According to GGA-PBE, Zr₂BiLiO₆ (space group P4/mmm) has a density ρ of 5.823 g cm⁻³, an average nearest-neighbor distance of 2.225 Å, a cell length a of 4.112 Å, a cell parameter along the c axis of 8.335 Å and an average nearest-neighbor distance at the 12-coordinate Li site of 3.046 Å.

At the rev-vdW-DF2 level, ordered SnS₀.₅Se₀.₅ (space group Amm2) shows an E_form of -0.5 eV/atom.

At the r²SCAN level, FeSrNO₂ (space group P4/mmm) (at 7.5 GPa) shows a near-Fermi-level density of states (DOS, window half-width ≈ 0.2 eV) of 0.383 states/eV per atom, a spin polarization around the Fermi energy of 29.80 % and a max. atomic spin moment ms of 2.506 μ_B.

At the GFN1-xTB (tight binding) level, rutile titanium(IV) oxide (space group P4₂/mnm) (+2.4% biaxial strain in the (110) plane) shows a harmonic mean of the directional hole effective masses of 0.843 m_e, an energy difference ΔE with respect to the unstrained lattice of 11.25 meV atom⁻¹ and a direction-averaged in-plane stress σip (positive for tension) of 7.718 GPa. Experimentally, unstrained TiO2 (anatase, I41/amd) has a hole mass of 0.8 m_e.

At the GGA-PBEsol level, Sc2In3GaN6 (space group Cm) (-2.4% biaxial strain in the (001) plane) shows an electron effective mass of 0.24 m_e.

According to GGA-PBEsol, ZrO2 (space group Pca21) has a static dielectric constant of 26. As measured, ZrO2 (tetragonal, P42/nmc) has a static permittivity of 26 (ceramic, 298 K, at 100 kHz).

According to GGA-PBE, RuZrN₂ (space group P4/mmm) (on the lattice of ZrCrN2) has a near-Fermi-level density of states (DOS, window half-width ≈ 0.2 eV) of 0.720 states/eV per atom, a mean Fermi velocity ⟨vF⟩ of 3.263 10⁵ m/s, a spin polarization around the Fermi energy of -32.80 % and a max. atomic spin moment ms of 0.453 μ_B.

According to GGA-PBE, Ni₂Mo₃C (space group P4₁32) has a magnetic moment per atom of 0.0 μB/atom.

According to HSE06@PBE, ordered Ge₁.₅Si₁.₅N₄ (space group Cc) (at 5 GPa) has a calculated bandgap of 5.2 eV.

At the PBE+U level, K4Ni3ZnF12 (space group Im-3m) shows a cell length a of 8.163 Å.

At the HSE06@PBE level, ordered Hg₀.₅Zn₀.₅S (space group Cm) shows a calculated direct band gap of 1.455 eV.

According to vdW-DF2, PtCo₂Fe₃ (space group P3̄m1) has a magnetic moment per atom of 2.1 μB/atom.

At the rigid-ion Morse (force field) level, ordered Sn₀.₅Ge₀.₂₅Si₀.₂₅O₂ (space group C2/m) shows a G_VRH of 130.0 GPa, a modulus of elasticity (Hill average) of 333.0 GPa, a VRH Poisson's ratio of 0.281, a polycrystalline P-wave velocity of 8.276 km/s, a polycrystalline transverse sound velocity of 4.569 km/s and a Debye temperature derived from elastic moduli of 695.3 K.

At the RPBE level, SnZrO3 (space group P4mm) shows an electron effective mass of 0.36 m_e.

At the GGA-PBE level, ordered Hf₀.₂₅Zr₀.₂₅Ti₀.₅O₂ (space group Pmm2) (+4.5% shear strain between [001] and [010]) shows a calculated direct band gap of 2.228 eV.

According to PET-OMAD-S (machine-learned potential), Al₄WTa (space group Cmmm) has a min. optical phonon freq. at Γ (imag. as negative) of -123.8 1/cm.